Simulation summary

With r2SCAN+rVV10, we obtain for the (100) surface of Sc2Se3 (Fddd) a surface energy of 0.6 J/m². Calculations on the (110) facet of orthorhombic SiPN₃ (Pmn2₁) with r2SCAN yield a surface energy of 1.3 J/m².